{"compound": "Y8As3Te4Se", "space_group": "R-3m", "method": "r²SCAN", "density of states within about 0.4 eV of the Fermi energy [states/eV per atom]": 0.380}